DFT results

MIM structure with a monoclinic ZrO2(010) dielectric, TiN(001) electrodes and 5.5 × 10¹⁴ cm⁻² of excess O, O atom (bonded to 1 Ti at 1.78 Å and 1 Zr at 2.04 Å with an angle of 149°; 2.0 Å from the defect's centre; 2.0 Å into the monoclinic ZrO2(010) from the electrode's outer plane) at a Ti vacancy (in the electrode's outer plane) in a stack | PBEsol ΔSCF on r²SCAN geometries (remark: atoms' shifts narrowly missed their lab check; one small model of the interface; includes a wider rearrangement of the stack; atoms move off their sites; the shift's zero is unsure by a few tenths of an eV) | O 1s binding energy minus its mean over atoms 3 to 5.5 Å from the metal in monoclinic ZrO2(010) without the defect: -0.34 eV | initial-state part of the O 1s XPS chemical shift, measured from the mean line position 3–5.5 Å away from the metal in (010)-oriented monoclinic ZrO2 with the defect absent: 0.13 eV | O 1s ΔBE, final-state part (ref. mean line 3–5.5 Å from the metal in defect-free m-ZrO2(010)): -0.47 eV
amorphous In-Ga-Zn oxide (In:Ga:Zn = 3:1:1), O atom (neighbours Ga at 1.92 Å (which has 4 O), Ga at 1.97 Å (5 O), In at 2.20 Å (6 O), In at 2.26 Å (5 O); 2.93 Å from the defect) at interstitial H (charge -1; as H on metal; nearest metals In at 1.9 Å, In at 1.9 Å, Ga at 2.7 Å, Zn at 3.0 Å and Zn at 3.0 Å) | HSE06 ΔSCF on r²SCAN geometries (remark: not checked against measurements; a learned potential made the glass; usually not the lowest form at this charge; includes a lasting rearrangement of the glass; without the cell's charged background, about 0.2 eV higher per unit of positive charge) | O 1s BE shift vs. mean O BE of the defect-free film: 0.72 eV
SiO2 on InGaZnO4 (both amorphous), O atom (bonded to 1 Si at 1.67 Å, 1 Ga at 2.04 Å and 1 In at 2.19 Å; 0.8 Å into the amorphous InGaZnO4 from the interface) in a stack | HSE06 ΔSCF (remark: atoms' shifts narrowly missed their lab check; one small model of the interface) | O 1s core-level shift with respect to the mean binding energy in the a-InGaZnO4 interior: 0.61 eV
amorphous Ga-Zn-O with Ga:Zn = 1:5, O atom (neighbours Ga at 1.87 Å (which has 4 O), Zn at 1.91 Å (3 O), Zn at 2.07 Å (4 O), Zn at 2.10 Å (4 O); 2.84 Å from the defect) at an O vacancy (charge +2; the missing O was bonded to 4 Zn; nearest metals Zn at 1.9 Å, Zn at 2.4 Å, Zn at 2.7 Å, Zn at 2.8 Å and Ga at 3.1 Å) | HSE06 ΔSCF on r²SCAN geometries (remark: not checked against measurements; a learned potential made the glass; includes a lasting rearrangement of the glass; without the cell's charged background, about 0.2 eV higher per unit of positive charge) | O 1s BE shift vs. mean O BE of the defect-free film: 0.54 eV
pristine Mo(110), O atom (bonded to H and C, and to Mo of the surface) of intact adsorbed CF3COOH, θ = 0.89 nm⁻² | r²SCAN ΔSCF on r²SCAN+rVV10 geometries (remark: not checked against measurements) | XPS chemical shift of O 1s vs. O bonded to H and C in the free CF3COOH molecule, corrected by adding the adsorbate-free surface's work function: -3.38 eV | initial-state part of the O 1s shift (relative to O bonded to H and C in gaseous CF3COOH, after adding the adsorbate-free surface's work function): -0.05 eV | final-state (screening) part of the O 1s shift (relative to O bonded to H and C in gaseous CF3COOH, after adding the adsorbate-free surface's work function): -3.33 eV
monoclinic gallia, nitrogen substitutional on oxygen, charge -1, on the O site with 4 Ga at 1.87 to 2.07 Å, atom: O with 4 Ga at 1.84 to 2.15 Å, 2.7 Å from the defect | PBEsol ΔSCF on r²SCAN geometries (remark: such values missed their lab check) | O 1s core-level shift relative to the same site in the perfect crystal: -0.66 eV | O 1s core-level shift with respect to the site-averaged pristine bulk value: -0.55 eV
bare Ru(0001), O atom (bonded to C and Si, and to Ru of the surface) of intact adsorbed SiMe3(OEt), coverage 0.99 per nm² | r²SCAN ΔSCF on r²SCAN+rVV10 geometries (remark: not checked against measurements; at best metastable, as a reacted form is lower) | core-level O 1s binding-energy shift (relative to O bonded to C and Si in gaseous SiMe3(OEt), after adding the adsorbate-free surface's work function): 0.13 eV | initial-state part of the O 1s shift (relative to O bonded to C and Si in gaseous SiMe3(OEt), after adding the adsorbate-free surface's work function): 2.57 eV | final-state (screening) part of the O 1s shift (relative to O bonded to C and Si in gaseous SiMe3(OEt), after adding the adsorbate-free surface's work function): -2.44 eV
amorphous In-Ga-Zn oxide (In:Ga:Zn = 2:1:1), O atom (neighbours Ga at 1.92 Å (which has 4 O), In at 2.11 Å (5 O), In at 2.17 Å (5 O), In at 2.27 Å (6 O)), defect-free, quenched sample 5 | LAK ΔSCF on r²SCAN geometries (remark: not checked against measurements; a learned potential made the glass) | O 1s BE shift vs. mean O BE of the defect-free film: 0.52 eV
Si(100)-(2×1) with two Cl atoms per dimer, one at each end, O atom (bonded to 2 Si of the surface) of reacted H2O2 (split into H2O (with no bond to the surface) and O (on Si)), θ = 0.85 nm⁻² | r²SCAN ΔSCF on r²SCAN+rVV10 geometries (remark: not checked against measurements; other products may be lower) | shift in oxygen 1s binding energy from that of oxygen bonded to hydrogen and oxygen in H2O2 vapor: -3.86 eV | initial-state part of the O 1s shift (relative to O bonded to H and O in gaseous H2O2): -0.33 eV | final-state (screening) part of the O 1s shift (relative to O bonded to H and O in gaseous H2O2): -3.53 eV
nitrided SiO2 on 4H-SiC(11-20), O atom (bonded to 2 Si at 1.61 to 1.63 Å with an angle of 156°; 5.4 Å into the amorphous SiO2 from the interface) in a stack | r²SCAN ΔSCF on HSE06 geometries (remark: atoms' shifts narrowly missed their lab check; one small model of the interface) | O 1s core-level shift with respect to the mean binding energy in the a-SiO2 interior: 0.16 eV
SiO2/Si(110) interface, O atom (bonded to 2 Si at 1.61 to 1.67 Å with an angle of 137°; 3.3 Å from the defect's centre; 0.4 Å into the amorphous SiO2 from the interface) at a Si dangling bond (backed by three Si, a centre of the Pb family) (charge -1; 0.6 Å into the Si from the interface) in a stack | HSE06 ΔSCF (remark: atoms' shifts narrowly missed their lab check; one small model of the interface) | ΔBE (O 1s, same atom, with defect minus without): -0.59 eV
alpha-quartz silicon dioxide, defect pair of a native oxygen interstitial and hydrogen in an interstitial position, charge -1, atom: O with 1 H at 0.96 Å and 1 Si at 1.68 Å, part of the defect | r²SCAN ΔSCF (remark: such values missed their lab check) | O 1s core-level shift relative to the perfect crystal: -2.06 eV | initial-state term of ΔE_B(O 1s) (defective minus perfect crystal): -2.09 eV | final-state relaxation contribution to the O 1s BE shift from the perfect-lattice value: 0.03 eV
m-ZrO2(001) on a-SiO2, O atom (bonded to 1 Si at 1.60 Å and 1 Zr at 2.01 Å with an angle of 147°; 1.3 Å into the amorphous SiO2 from the interface) in a stack | HSE06 ΔSCF (remark: atoms' shifts narrowly missed their lab check; one small model of the interface; includes this model's interface dipole) | ΔBE of O 1s (reference: mean line inside monoclinic ZrO2): 0.08 eV
amorphous Ga-Zn oxide (Ga:Zn = 2:1), O atom (neighbours Ga at 1.85 Å (which has 4 O), Ga at 1.86 Å (4 O), Ga at 1.93 Å (3 O); 3.13 Å from the defect) at an O vacancy (charge 0; the missing O was bonded to 3 Ga; nearest metals Ga at 1.4 Å, Ga at 1.6 Å, Ga at 2.3 Å, Ga at 3.4 Å and Zn at 3.4 Å) | LAK ΔSCF on r²SCAN geometries (remark: not checked against measurements; a learned potential made the glass) | O 1s BE shift vs. mean O BE of the defect-free film: 0.27 eV
HfO2/SiO2 on strained Si0.75Ge0.25(001) lattice-matched in plane to Si, mean line of the regular O atoms inside the amorphous HfO2 in a stack | r²SCAN ΔSCF on HSE06 geometries (remark: one small model of the interface; the alloy is an ordered stand-in; includes this model's interface dipole) | O 1s core-electron binding-energy shift ΔE_b against the interior average of the amorphous SiO2 on the top face of the channel: -1.39 eV
amorphous In-Ga-Zn oxide (In:Ga:Zn = 5:1:6), hydroxyl's O at interstitial H (charge +1) | HSE06 ΔSCF on r²SCAN geometries (remark: a learned potential made the glass; without the cell's charged background, about 0.2 eV higher per unit of positive charge; some sites include a lasting rearrangement of the glass) | mean O 1s binding energy of 16 sites minus that of all O atoms in the defect-free film: 1.62 eV | O 1s core-level shift (CLS) from the mean O 1s BE of the defect-free film, minimum across 16 sites: 1.19 eV | highest of 16 site-resolved oxygen 1s binding-energy shifts, with the oxygen mean in the defect-free film taken as zero: 2.14 eV | chemical shift of the O 1s binding energy with respect to its average in the defect-free film, averaged over the 8 O atoms bound to 2 In and 1 Zn: 1.61 eV | chemical shift of the O 1s binding energy with respect to its average in the defect-free film, averaged over the 5 O atoms bound to 1 In and 2 Zn: 1.44 eV
Al2O3 on Si3N4 (both amorphous), O atom (bonded to 4 Al at 1.80 to 1.98 Å; 2.4 Å into the amorphous Al2O3 from the interface) in a stack | PBEsol ΔSCF on HSE06 geometries (remark: atoms' shifts narrowly missed their lab check; one small model of the interface) | O 1s core-level shift with respect to the mean binding energy in the a-Al2O3 interior: 0.48 eV | O 1s binding-energy shift in the initial-state approximation, referenced to the mean line inside the amorphous Al2O3 layer: 0.66 eV | final-state contribution to the O 1s core-level shift relative to the mean line inside the amorphous Al2O3: -0.18 eV
B1 magnesia, boron substitutional on magnesium, charge +1, atom: O with 1 B at 1.41 Å and 4 Mg at 2.17 to 2.25 Å, 1.4 Å from the defect | PBEsol ΔSCF on r²SCAN geometries (remark: such values missed their lab check) | O 1s core-level shift relative to the perfect crystal: 2.23 eV
pristine monoclinic HfO2(001), O atom (bonded to C, and to Hf of the surface) of intact adsorbed acetic acid, θ = 0.95 nm⁻² | HSE06 ΔSCF on r²SCAN+rVV10 geometries (remark: not checked against measurements; the surface is metastable, as it has a lower form; at best metastable, as a reacted form is lower; a bond of the surface opens) | O 1s binding energy shift relative to O bonded to C in gas-phase AcOH: -0.95 eV
a-InGaZnO4, O atom (of a hydroxyl; neighbours Ga at 1.89 Å (which has 4 O), Ga at 1.92 Å (4 O); H at 1.003 Å; 1.0 Å from the defect) at interstitial H (charge -1; as a hydroxyl; nearest metals Ga at 2.3 Å, In at 2.4 Å, Ga at 2.4 Å, Ga at 2.6 Å and In at 3.0 Å) | r²SCAN ΔSCF (remark: a learned potential made the glass; metals trap two of the electrons, and in HSE06 such forms are almost never as stable as charge +1; includes a lasting rearrangement of the glass; without the cell's charged background, about 0.2 eV higher per unit of positive charge) | O 1s BE shift vs. mean O BE of the defect-free film: 1.62 eV
amorphous In-Ga-Zn oxide (In:Ga:Zn = 2:2:1), hydroxyl's O at interstitial H (charge +1) | r²SCAN ΔSCF (remark: a learned potential made the glass; without the cell's charged background, about 0.2 eV higher per unit of positive charge; some sites include a lasting rearrangement of the glass) | mean O 1s binding energy of 32 sites minus that of all O atoms in the defect-free film: 1.41 eV | O 1s core-level shift (CLS) from the mean O 1s BE of the defect-free film, minimum across 32 sites: 0.70 eV | highest of 32 site-resolved oxygen 1s binding-energy shifts, with the oxygen mean in the defect-free film taken as zero: 2.24 eV | mean O 1s core-level binding-energy shift over the 3 sites bonded to 2 Ga (relative to the O mean in the defect-free film): 1.57 eV | chemical shift of the O 1s binding energy with respect to its average in the defect-free film, averaged over the 3 O atoms bound to 1 Ga and 1 Zn: 1.38 eV | chemical shift of the O 1s binding energy with respect to its average in the defect-free film, averaged over the 3 O atoms bound to 2 In and 1 Ga: 1.88 eV
amorphous In-Ga-O with In:Ga = 3:1, O atom (of a hydroxyl; neighbours Ga at 1.90 Å (which has 3 O), In at 2.09 Å (6 O); H at 0.972 Å; 0.97 Å from the defect) at interstitial H (charge -1; as a hydroxyl; nearest metals Ga at 2.5 Å, In at 2.6 Å, In at 2.9 Å, Ga at 3.0 Å and In at 3.1 Å) | r²SCAN ΔSCF (remark: a learned potential made the glass; metals trap two of the electrons, and in HSE06 such forms are almost never as stable as charge +1; without the cell's charged background, about 0.2 eV higher per unit of positive charge) | O 1s BE shift vs. mean O BE of the defect-free film: 1.56 eV
ordered Hf0.5Zr0.5O2 [Pc], strontium substitutional on hafnium, polar orthorhombic phase, Hf and Zr in alternate (001) planes, charge -2, atom: O with 1 Zr at 1.99 Å, 1 Hf at 2.01 Å and 1 Sr at 2.26 Å, 2.3 Å from the defect | HSE06 ΔSCF on r²SCAN geometries (remark: such values missed their lab check) | O 1s core-level shift relative to the same site in the perfect crystal: -0.81 eV | O 1s core-level shift with respect to the site-averaged pristine bulk value: -1.05 eV
MIM structure with a monoclinic HfO2(010) dielectric, TiN(001) electrodes and 3.7 × 10¹⁴ cm⁻² of excess O, O atom (bonded to 1 Al at 1.84 Å and 2 Hf at 2.02 to 2.15 Å; bonded to the added Al; 4.1 Å into the monoclinic HfO2(010) from the electrode's outer plane) at Al on Hf's site (3.3 Å into the monoclinic HfO2(010) from the electrode's outer plane) in a stack | LAK ΔSCF on r²SCAN geometries (remark: atoms' shifts narrowly missed their lab check; one small model of the interface) | ΔBE (O 1s, same atom, with defect minus without): -0.06 eV
a-In–Ga–Zn–O with cation ratio In:Ga:Zn = 5:1:3, O atom (of a hydroxyl; neighbours Zn at 2.03 Å (which has 4 O), In at 2.36 Å (6 O), In at 2.39 Å (6 O); H at 0.969 Å; 0.97 Å from the defect) at interstitial H (charge +1; as a hydroxyl; nearest metals Zn at 2.4 Å, In at 2.7 Å, Ga at 2.8 Å, In at 2.8 Å and Zn at 3.0 Å) | LAK ΔSCF on r²SCAN geometries (remark: a learned potential made the glass; without the cell's charged background, about 0.2 eV higher per unit of positive charge) | O 1s BE shift vs. mean O BE of the defect-free film: 1.85 eV
a-In–Ga–Zn–O with cation ratio In:Ga:Zn = 4:1:1, O atom (neighbours In at 2.06 Å (which has 5 O), In at 2.12 Å (5 O), In at 2.14 Å (5 O); 2.24 Å from the defect) at an O vacancy (charge +2; the missing O was bonded to 4 In; nearest metals In at 2.3 Å, In at 2.3 Å, In at 2.5 Å, In at 2.6 Å and Ga at 3.7 Å) | r²SCAN ΔSCF (remark: not checked against measurements; a learned potential made the glass; without the cell's charged background, about 0.2 eV higher per unit of positive charge) | O 1s BE shift vs. mean O BE of the defect-free film: 0.09 eV
SiO2 on Si0.5Ge0.5(001) pseudomorphic to Si, O atom (bonded to 2 Si at 1.60 Å with an angle of 164°; 5.5 Å from the defect's centre; 3.6 Å into the amorphous SiO2 from the interface) at interstitial H (charge +1; 4.8 Å into the amorphous SiO2 from the interface) in a stack | r²SCAN ΔSCF on HSE06 geometries (remark: atoms' shifts narrowly missed their lab check; one small model of the interface; the alloy is an ordered stand-in) | oxygen 1s binding energy minus its average over the interior of the amorphous SiO2 lacking the defect: 0.52 eV
o-Hf0.5Zr0.5O2(100) on a-SiO2, O atom (bonded to 2 Hf at 2.08 to 2.23 Å and 2 Zr at 2.14 to 2.27 Å; 2.6 Å from the defect's centre; 5.1 Å into the orthorhombic Hf0.5Zr0.5O2 from the interface) at an O vacancy (charge +2; 5.7 Å into the orthorhombic Hf0.5Zr0.5O2 from the interface) in a stack | PBEsol ΔSCF on HSE06 geometries (remark: atoms' shifts narrowly missed their lab check; one small model of the interface; the alloy is an ordered stand-in; atoms move off their sites; the defect has rebonded away from its first site) | ΔBE (O 1s, same atom, with defect minus without): 0.35 eV | initial-state term of ΔE_B(O 1s) relative to the same atom in the defect-free model: 0.35 eV | final-state (screening) contribution to the O 1s binding energy shift relative to the same atom in the defect-free structure: 0.00 eV
a-In–Ga–Zn–O with cation ratio In:Ga:Zn = 1:1:4, O atom (neighbours Zn at 1.95 Å (which has 4 O), In at 2.11 Å (5 O), In at 2.18 Å (5 O), Zn at 2.21 Å (5 O); 2.82 Å from the defect) at an O vacancy (charge +2; the missing O was bonded to 1 In and 3 Zn; nearest metals Zn at 2.4 Å, Zn at 2.4 Å, Zn at 2.4 Å, In at 2.6 Å and Zn at 3.1 Å) | LAK ΔSCF on r²SCAN geometries (remark: not checked against measurements; a learned potential made the glass; includes a lasting rearrangement of the glass; without the cell's charged background, about 0.2 eV higher per unit of positive charge) | O 1s BE shift vs. mean O BE of the defect-free film: 0.41 eV
bare Al(111), O atom (in Cl2MoO2; bonded to Mo, and to 3 Al of the surface; one of 2 alike) of reacted MoO2Cl2 (split into ClMo (on Al), 2 × O (on Al) and Cl (on Al)), coverage 0.91 per nm² | RPBE ΔSCF on r²SCAN+rVV10 geometries (remark: not checked against measurements; other products may be lower) | O 1s binding energy shift relative to O bonded to Mo in gas-phase MoO2Cl2 (work function of the adsorbate-free surface added): -3.16 eV
wurtzite beryllia, hydrogen in an interstitial position, charge -1, atom: O with 4 Be at 1.58 to 1.68 Å, 2.0 Å from the defect | HSE06 ΔSCF on r²SCAN geometries (remark: such values missed their lab check) | O 1s core-level shift relative to the perfect crystal: -1.15 eV
amorphous HfO2 layer between (001)-oriented Ti3AlC electrodes, O atom (bonded to 3 Hf at 2.04 to 2.19 Å and 1 Ti at 2.08 Å; 2.1 Å into the amorphous HfO2 from the electrode's outer plane) in a stack | PBEsol ΔSCF on r²SCAN geometries (remark: atoms' shifts narrowly missed their lab check; one small model of the interface; the stack's own moments are left out; the shift's zero is unsure by a few tenths of an eV) | oxygen 1s binding energy minus its average over the amorphous HfO2 region 3 to 5.5 Å away from the metal: 0.18 eV | initial-state term of ΔE_B(O 1s) relative to the mean E_B at 3–5.5 Å from the metal in the a-HfO2: 0.55 eV | final-state screening component of the O 1s XPS shift relative to the mean line 3–5.5 Å into the amorphous HfO2 from the metal: -0.37 eV